We ran ωB97M(2)//PBE0-D3(BJ) on the gas-phase reaction AsH2(tBu) + H2O → AsH2(OH) + isobutane (remark: not checked against measurements) and found that its ΔH(298 K) of reaction is 8.1 kJ mol⁻¹.
When gaseous Ta(OMe)4⁻ (singlet, anion of: tetramethoxotantalum) is calculated with ωB97X-D3(BJ), the shortest Ta–O bond length (central atom to ligand) is 1.943 Å, the longest center-to-ligand Ta–O distance is 1.967 Å, the smallest oxygen–tantalum–oxygen angle is 88 degrees and the largest O–Ta–O bond angle is 173 degrees.
We ran r2SCAN-D4//ωB97X-D3(BJ) on the gas-phase dissociation TaMeCl4 → TaMeCl3 + Cl (remark: not checked against measurements) and found that its bond cleavage energy at 0 K is 3.97 eV.
We ran rev-vdW-DF2 on an adlayer of atomic F on Si-terminated NiSi2(111) (1.15 nm² cell) and found that its φ (coverage 7.8 nm⁻²) is 6.82 eV and its average net Bader charge on each adsorbate at 7.8 nm^-2 is -0.84 e.
We ran LC-ωPBE-D3(BJ)/SMD//B3LYP-D4 on the aqueous oxidation of the Si-Si bond of Si(OH)3-SiH3 (a cluster model of silicon) by H2O2 with H3O⁺ (3 further explicit waters, etchant at 1 mol/L, its parts already together, multistep oxidation) (remark: this method missed its lab check) and found that its reactant-complex free energy at 25 °C, referenced to the free reactants is 17.1 kJ mol⁻¹, its free energy of TS1 with respect to the isolated reactants at 25 °C (Si–O formation with 2 H transfers) is 65.3 kJ mol⁻¹, its free energy of the adduct intermediate relative to the isolated reactants at 25 °C is 62.0 kJ mol⁻¹, its TS2 free energy at 25 °C referenced to infinitely separated reactants (Si-O bond making, Si-Si and O-O bond breaking, 2 H transfers) is 107.2 kJ mol⁻¹ and its ΔG_PC relative to isolated reactants (T = 25 °C) is -533.3 kJ mol⁻¹.
We ran scalar-relativistic ωB97M-V on a pair of neutral Ni and I atoms in vacuum (lowest electronic state found, relative to the separate atoms) (remark: not checked against measurements) and found that its potential energy of interaction with the atoms 0.3 Å apart is 9101.8 eV, its potential energy of interaction with the atoms 0.35 Å apart is 6118.4 eV, its potential energy of interaction with the atoms 0.4 Å apart is 4294.1 eV, its potential energy of interaction with the atoms 0.45 Å apart is 3062.5 eV, its potential energy of interaction with the atoms 0.5 Å apart is 2180.7 eV and its potential energy of interaction with the atoms 0.6 Å apart is 1176.4 eV.
When the H-capped Si(100)-(2×1) dimer surface, one H per dimer atom, after I substitution of 6.8 H per square nanometre (1.18 nm² cell) is calculated with HSE06//r2SCAN+rVV10 (remark: r2SCAN+rVV10 missed its lab check on level shifts), the ΔV_vac relative to the unmodified surface, referenced to the bulk-like potential in the slab interior is 0.56 eV.
When NH3* on NH-precovered Rh(111), 6.0 NH nm⁻² (1.01 nm² cell) is calculated with r2SCAN+rVV10//rev-vdW-DF2 (remark: the same calculation in rev-vdW-DF2 missed its lab check on clean surfaces; the slab's lower magnetic state isn't used), the adsorption energy (negative values indicate binding) is -0.85 eV and the ΔE_ads relative to the clean surface (positive = weaker adsorption) is 0.41 eV.
We ran transition-state theory on rev-vdW-DF2//r2SCAN+rVV10 on the etch step CH3Cl(g) → CH3 (on 1 O) + Cl (on 1 Ti) (CH3Cl breaking its C-Cl bond) on bare anatase TiO2(001) (1.28 nm² cell) (remark: not checked against measurements) and found that its log10 of the rate per empty site in s⁻¹ for gas-phase reactant at 1 Torr crossing the barrier at 25 °C is -5.0, its log10 of the rate per empty site in s⁻¹ for gas-phase reactant at 1 Torr crossing the barrier at 250 °C is -2.2, its log10 of the rate per empty site in s⁻¹ for gas-phase reactant at 1 Torr crossing the barrier at 600 °C is -0.4, its log10 of the unimolecular rate constant in s⁻¹ at 25 °C, adsorbed state to transition state is -2.0, its log10 of the unimolecular rate constant in s⁻¹ at 250 °C, adsorbed state to transition state is 4.0 and its log10 of the unimolecular rate constant in s⁻¹ at 600 °C, adsorbed state to transition state is 7.3.
We ran optB88-vdW//rev-vdW-DF2 on loss of one H atom from adsorbed CHOH to the surface, forming COH* and H*, on Si-terminated TaSi2(10-12) (remark: the same calculation in rev-vdW-DF2 missed its lab check; the surface itself rearranges) and found that its activation energy from the adsorbed reactant is 0.73 eV.
We ran RPBE on rescaled rev-vdW-DF2 geometries on Zn substituting for one Ni atom at a depth of 0.3 Å in Ni/Si-terminated NiSi(111) (axes b < a < c, Zn relaxes off the site) (remark: the same calculation in rev-vdW-DF2 missed its lab check on pure metals) and found that its ΔE for host + Zn(s) → host with Zn replacing one Ni + Ni(s, ferromagnetic) is 0.87 eV and its seg. energy (ref. like site at depth 4.0 Å, negative favors this site) is -1.12 eV.
When NH2N* dissociation to NHN* + H* at the (211) surface of iridium is calculated with RPBE//rev-vdW-DF2, the activation energy from the adsorbed reactant is 0.95 eV.
When an O atom (bonded to 3 In and 1 Ga; to 2 In and 1 Ga without the defect; 3.92 Å from the defect) at an O vacancy (charge +2; the missing O was bonded to 2 In and 1 Ga; nearest metals In at 2.1 Å, In at 2.4 Å, Ga at 2.6 Å, Ga at 3.6 Å and In at 3.7 Å) in amorphous In-Ga oxide (In:Ga = 1:1) is calculated with r2SCAN (remark: such values missed their lab check; a learned potential made the glass; includes a lasting rearrangement of the glass), the ¹⁷O quadrupole coupling C_Q (eQV_zz/h) is -1.72 MHz and the EFG asymmetry parameter η is 0.84.
When the reaction Hf(NMe2)4 → Hf(NMe2)3* + NMe2* (Hf(NMe2)4 = tetrakis(dimethylamido)hafnium) on amorphous MoO3 with 4.1 × 10¹⁴ OH/cm² (model of Mo native oxide) (1.46 nm² cell) is calculated with rev-vdW-DF2//r2SCAN+rVV10 (remark: r2SCAN+rVV10 missed its lab check on barriers; an electron probably moves on adsorption; from a constrained structure, not a true saddle; one patch of a glass that a learned potential made), the activation barrier from the adsorbed state is 0.74 eV.
When gaseous Al(iPr) (name: isopropylaluminium) is calculated with binary-encounter-Bethe (BEB) theory on Hartree-Fock orbitals with an ωB97M-V threshold (remark: not checked against measurements), the maximum total electron ionization cross section σ_max is 12.3 Å² and the electron energy E_max at peak ionization cross section is 62 eV.
We ran rev-vdW-DF2 on SiHSiH adsorbed on the Ru(10-15) surface (remark: this method missed its lab check; an adsorbate has partly split) and found that its reaction energy of formation from gaseous SiH4 and gaseous H2 is -4.89 eV.